Computed values

Formula; Symmetry; System; Theory; Result; experiment
I6 In1 Lu1; C2, #5; -; HSE06+D3; "lattice constant a 7.410 Å; lattice constant b 12.84 Å; lattice constant c 7.549 Å; density 5.133 g/cm³; mean distance to the nearest neighbour 2.935 Å; β of the conventional cell 108.7 °"; -
Au2 Mg1 Sn1; P4/mmm, #123; lithium-for-gold substitution, 1/16 substitution; r²SCAN; "lattice constant a 3.563 Å; lattice constant c 6.134 Å; mean distance from the doped site to its 14 nearest neighbours 3.103 Å; change in volume per atom -0.026 %"; -
Nb1 P1 Rh1; Pnma, #62; -; r²SCAN; "lattice constant a 6.349 Å; lattice constant b 3.746 Å; lattice constant c 7.155 Å"; -
Hg1 Rb2 Sn1 Te4; I-42m, #121; strontium-for-rubidium substitution, 1/8 substitution; GGA-PBEsol; "lattice constant a 8.619 Å; lattice constant c 7.355 Å; mean distance from the doped site to its 10 nearest neighbours 3.593 Å; change in volume per atom -3.228 %"; -
zincite (zinc monoxide); -; -; r²SCAN; "lattice constant a 3.235 Å; lattice constant c 5.211 Å; density 5.721 g/cm³; mean distance to the nearest neighbour 1.970 Å; mean distance from Zn to its 4 nearest neighbours 1.972 Å"; a = 3.24, c = 5.18 Å (298 K), density = 5.61 g/cm³ (theoretical density)
Ge1 S1 Se5 Sn2; P3m1, #156; -; r²SCAN+D3(BJ); "lattice constant a 3.726 Å; lattice constant c 18.49 Å"; -
gadolinium sulfofluoride; P4/nmm, #129; bismuth-for-sulfur substitution, 1/8 substitution; GGA-PBEsol; "lattice constant a 3.832 Å; lattice constant c 6.947 Å; mean distance from the doped site to its 13 nearest neighbours 3.167 Å; change in volume per atom 4.270 %"; -
Ag3 Au2 La4; P-3m1, #164; -; GGA-PBEsol; "lattice constant a 5.100 Å; lattice constant c 9.819 Å"; -
Cr2 Rh5; C2/c, #15; -; r²SCAN; "lattice constant a 11.67 Å; lattice constant b 4.624 Å; lattice constant c 6.804 Å; density 11.23 g/cm³; mean distance to the nearest neighbour 2.539 Å; β of the conventional cell 95.11 °"; -
Mn1 Na2 O4 Sn1; P2/m, #10; iron-for-manganese substitution, 1/4 substitution; GGA-PBEsol; "lattice constant a 5.530 Å; lattice constant b 3.166 Å; lattice constant c 5.717 Å; mean distance from the doped site to its 6 nearest neighbours 2.148 Å; change in volume per atom -0.485 %"; -
Be1 Cd1 O2; I-42d, #122; -; HSE; "lattice constant a 4.624 Å; lattice constant c 7.748 Å; density 6.151 g/cm³; mean distance to the nearest neighbour 1.799 Å; shortest distance between two atoms 1.664 Å"; -
Ge2 Ni2 Pt1 Rh1; P4mm, #99; aluminum-for-germanium substitution (next to 4 Ni, 4 Pt and 1 Rh), 12.5% Al-doped; r²SCAN; "lattice constant a 3.575 Å; lattice constant c 6.205 Å; mean distance from the doped site to its 9 nearest neighbours 2.479 Å; change in volume per atom -0.239 %"; -